Calculated properties

TiCu2, thin (10-10)-oriented layer, about 7 Å thick, with Ir for the outermost Cu
functional: DFT-LDA
work function: 5.34 eV